Simulation summary

B4 zinc monoxide, point defect $\mathrm{Ru_{Zn}}$, charge 0, spin 2, about Cs symmetry, nucleus: O with 4 Zn at 1.96 to 1.98 Å, 5.0 Å from the atom with the most spin, mean of 4 alike by r2SCAN on HSE06 geometries => Voronoi spin population of the atom 0.003 electrons
baddeleyite-type hafnium(IV) oxide, $\mathrm{C_{O}}$-$\mathrm{Mg_{Hf}}$ pair, charge -1, spin 1/2, on the O site with 3 Hf at a mean 2.08 Å, about C1 symmetry, nucleus: Hf with 7 O at 2.03 to 2.23 Å, 3.08 Å from the atom with the most spin by DD-PBE0 on HSE06 geometries (remark: this charge is never the stable one) => Voronoi spin population of the atom 0.014 electrons